Simulation summary

Within r2SCAN, monoclinic BaF₈W (space group P2₁/c) is found to have a calculated least direct gap of 3.96 eV.

BeMoO3 (space group P21) was studied in r2SCAN, where its calculated band gap equals 0.00 eV.

orthorhombic Co₅Ga₆ (space group Immm) was studied in r2SCAN, where its net moment equals 0.00 μB/atom.

cubic Al₈Ga₆IrSc₁₆Zn (space group Fm-3m) was studied in PBEsol, where its net moment equals 0.00 μB/atom.

hexagonal Co₁₅Lu₂Ru₂ (space group P6₃/mmc) was studied in PBEsol+DMFT at 600 K with a fixed double counting, paramagnetic, where its paramagnet's gap by DMFT equals 0.0 eV, its mass enhancement by DMFT equals 2.00, its electronic heat capacity coefficient γ by DMFT, per formula unit equals 237.1 mJ/(mol K²), its largest instantaneous local moment along one axis by DMFT equals 1.61 μB and its paramagnet's largest lasting local moment along one axis by DMFT equals 0.70 μB.

hexagonal GaSbSn (space group P6₃/mmc) was studied in r²SCAN+rVV10, where its bulk modulus equals 49 GPa.

monoclinic CoSi₂Sn (space group P2/c) was studied in r2SCAN, where its volume equals 16.7 Å³/atom.

Within r²SCANh, tetragonal Cr₂O₆Re (space group P4₂/mnm) is found to have a net moment of 0.78 μB/atom.